DFT results

[r2SCAN] amorphous In-Ga-Zn oxide (In:Ga:Zn = 2:3:1), In atom (bonded to 5 O and 2 H; to 6 O without the defect; 2.10 Å from the defect) at an O vacancy holding two H (charge 0; as two H on metals; the missing O was bonded to 1 In and 2 Ga; nearest metals Ga at 1.8 Å, In at 2.2 Å, Ga at 2.4 Å, Ga at 3.4 Å and Ga at 3.8 Å) (remark: not checked against measurements; a learned potential made the glass; with the core hole its sign may differ): initial-state In 1s core-level shift (CLS) from the mean In binding energy in the defect-free film = 0.44 eV, initial-state In 1s core-level binding energy shift relative to the same atom in the defect-free structure = 0.29 eV
[LDA] Co substituting for Al at the Σ3 (112)[1-10] symmetric tilt grain boundary in L12 Al3Sc, 1.22 solute atoms per nm² (remark: the functionals differ on the solute's moment): magnetic moment at the Co solute site = 0.00 μB
[r2SCAN] interstitial B at the coincidence interface of Al3Sc(111) with Si-terminated 3C-SiC(111), A = 1.16 nm² per solute, coincidence lattice of 4:13 surface meshes, azimuthal rotation 13.9°, SiC strained by 4.1% and 4.1% (remark: this method missed its lab check; an idealized interface, with no sites tried inside the SiC; the conductor would break within itself first; includes a transfer of charge that parted faces wouldn't have): free-surface minus interface segregation energy per solute atom (Rice-Wang, negative = embrittling), with the solute on the SiC fracture surface = -0.92 eV, change in work of separation per unit area, solute on the SiC fracture surface = -0.13 J m-2
[HSE06-D3(BJ) on r²SCAN+rVV10 geometries] one Br atom on free-standing monolayer 1H-MoS2 with O in place of one S of the upper face (remark: r2SCAN+rVV10 missed the one such barrier measured; bonds of the sheet break open; new bonds form within the sheet; partly strain, at r2SCAN+rVV10's lattice constant): ETS for permeation (relative to the free atom) = 7.22 eV, relative energy at the transition state for passing through the sheet (reference ½ Br2) = 8.37 eV, energy relative to an adatom on the pristine sheet, at the transition state for passing through = 7.95 eV